First-principles data

According to rev-vdW-DF2 with HSE06 band edges, molybdenum incorporated on the zinc sublattice in zinc-blende ZnS (F4̄3m, #216) (chemical potentials referenced to the elemental phases) (remark: not checked against measurements) has a formation energy (EF = Eg/2) of 3.45 eV and a most stable charge state with the Fermi level at midgap of 1 e.

According to r2SCAN with HSE06 band edges, nickel incorporated on the zinc sublattice in cubic ordered Mg₀.₂₅Zn₀.₇₅Se (P4̄3m, #215) (ordered alloy, chemical potentials referenced to the elemental phases) (remark: not checked against measurements) has a formation energy (EF = Eg/2) of 1.52 eV and a most stable charge state with the Fermi level at midgap of 0.00 e.

At the TASK level, an O vacancy near the interface of a-SiO₂ on ML MoS₂ (z = 7.5 Å into a-SiO₂ (z = 0 at interface 1), bonding neighbors: 2 Si) (remark: one site in one model; shallow levels aren't counted; includes a wider rearrangement of the stack) shows an equilibrium charge state at EF = E_VBM of monolayer MoS₂ of 2 e and a stable charge state with the Fermi level at the conduction band minimum of monolayer MoS₂ of 0.00 e.

According to HSE06-D3(BJ)//r2SCAN+rVV10, the ligand transfer F* + Sn(acac)2 → acac* + SnF(acac), which hands acac to the added Al atom (originally bonded to 5 F) on α-AlF₃(011̄2) with an added AlF₃ monomer (cell area 1.92 nm²) (remark: not checked against measurements) has a ΔE of the deepest bound state found vs. the separated reactants of -2.94 eV.

At the r2SCAN-D4//ωB97X-D3(BJ) level, the gas-phase process MoO₂Cl₂·THF + e⁻ → MoO₂Cl₂⁻ + THF⁺ + e⁻ (thf: tetrahydrofuran) (remark: not checked against measurements) shows a thermochemical threshold at 0 K of 7.04 eV.

At the binary-encounter-Bethe (BEB) theory on Hartree-Fock orbitals with an ωB97M-V threshold level, gaseous Zn(SiMe3)2 (name: bis(trimethylsilyl)zinc) (remark: this method missed its lab check) shows a peak electron-impact total ionization cross section (TICS) of 27.8 Å².

According to DFT-r2SCAN, a regular Si-Si bond with added H and OH near the interface of Si4O5N2 on Si(001) (0.1 Å deep in a-Si₄O₅N₂, measured from interface 2) (remark: one site in one model; a lower state of another sort isn't counted; a lower structure may be missing; its depth differs with its charge; not checked against measurements) has a ΔE_pass vs. H₂ and O₂ molecules, Fermi level at the Si midgap (exothermic < 0) of -2.90 eV and a passivation reaction energy (negative if exothermic) from H2O (Fermi level at mid-gap of Si) of -0.42 eV.

At the PBEsol on r2SCAN geometries level, interstitial aluminum in hexagonal Pd₂Si (P6̄2m, #189) (remark: not checked against measurements) shows a solution energy of Al relative to bulk Al of -0.59 eV.

At the ωB97M-V/SMD//B3LYP-D4 level, the second transition state in the aqueous cleavage of the Ge-Ge bond of Ge(GeH3)2(OH)-GeH3 (a cluster model of germanium) by HF2⁻ with NH4⁺ (3 further explicit waters, etchant at 1 mol/L, its parts already together, direct path with no adduct; at this point: 2 H transfers) shows an IAO partial charge of the central Ge of 0.91 e and an IAO-derived partial atomic charge on the Ge being displaced of -0.24 e.

According to DFT-PBEsol, the band of the bend of OH bonded to two Hf (the 5th highest in wavenumber of 7 such; 2 modes per cell) at the reacting site after the step O-HfCl3* + H2O → O-HfCl2(OH)* + HCl (earlier: HfCl4 binds at O-H and loses Cl as HCl) on amorphous HfO₂ with 6.7 OH/nm² (simulation cell of 1.2 nm²) (remark: such values missed their lab check in r2SCAN+rVV10; one small patch, and a learned potential made the glass; the product may have lower forms) has a harmonic freq. (intensity-weighted avg.) of 717 cm-1.

At the optB88-vdW//rev-vdW-DF2 level, an adlayer of NH on Al/Cu-terminated θ-CuAl₂(101) (A = 1.41 nm²) (remark: not checked against measurements; the surface itself rearranges) shows a mean formation energy per adsorbate at 10.7 per nm², against NH₃(g) and H₂(g) of -0.90 eV and a mean formation energy per adsorbate at 12.8 per nm², against NH₃(g) and H₂(g) of -0.87 eV.

At the r2SCAN+rVV10 level, one Xe atom in a-TiSi₂O₆ (at one cell's bottleneck, in a ring of 2 Ti, 4 Si and 6 O atoms, centred 1.86 Å from the nearest atom of the undisturbed glass, closest contact Xe to O 2.79 Å) (remark: not checked against measurements; a learned potential made the glass) shows a permeation activation energy EP (maximum along the most favorable pathway through the glass, measured from the free gas) of 3.21 eV, a diffusion activation energy ED (maximum along the most favourable pathway through the glass, measured from the most stable site) of 3.41 eV and a zero-point energy correction to the permeation barrier of 0.02 eV.